Simulation summary

compound	space group	system	method	remark	γ_surf [J/m2]
Tl2SeCl2Br4	I4/m, No. 87	(101) surface plane, 11.6 Å thick film	PBEsol	-	0.04
Sr6PtBi2	P-62m, No. 189	(10-10) surface plane, 15.2 Å thick film	r²SCAN	-	0.43
Hf2Co2Au	P4/mbm, No. 127	(100) surface plane, 3.5 Å thick film	HSE06	doubtful: it includes the strain energy of another functional's geometry	1.37
In4AlPSb4	Imm2	(010) surface, 11.2 Å film	r²SCAN	-	0.48
ZrCuSi2	P4/nmm, No. 129	(100) surface plane, 7.4 Å thick film	MACE-MPA-0 (machine-learned potential)	-	1.80
orthorhombic CaNbO3	-	(100) surface plane, 8.5 Å thick film	HSE06	doubtful: it includes the strain energy of another functional's geometry	1.28
Hf3Ti2In3	P63/mcm, No. 193	(11-20) surface plane, 8.2 Å thick film	PBEsol	-	1.86
CoPt	P-3m1	(10-10) surface, 6.9 Å film	HSE06	doubtful: it includes the strain energy of another functional's geometry	1.72
Y6Rh5Cu	Cmmm, No. 65	(010) surface plane, 14.3 Å thick film	r²SCAN+SOC	doubtful: it includes the strain energy of another functional's geometry	1.33
MgIrZn2	I4/mmm, No. 139	(100) surface plane, 5.7 Å thick film	LDA	doubtful: it includes the strain energy of another functional's geometry	2.15
HfZrAg	P4/nmm, No. 129	(100) surface plane, 4.6 Å thick film	r²SCAN	-	1.76
LaPtGe3	P2/m, No. 10	(100) surface plane, 8.5 Å thick film	rev-vdW-DF2	doubtful: it includes the strain energy of another functional's geometry	1.14
MnFe5Ni6	C2/m, No. 12	(100) surface plane, 18.2 Å thick film	MEAM (force field)	-	1.94
NbNi2Al5	I4/mmm, No. 139	(100) surface plane, 3.9 Å thick film	r²SCAN+rVV10	doubtful: it includes the strain energy of another functional's geometry	2.12
MnFe2Ni	P4mm, No. 99	(110) surface plane, 6.9 Å thick film	r²SCAN	doubtful: it includes the strain energy of another functional's geometry	1.53
α2-trititanium aluminide	-	(10-10) surface plane, 9.9 Å thick film	EAM (force field)	-	1.35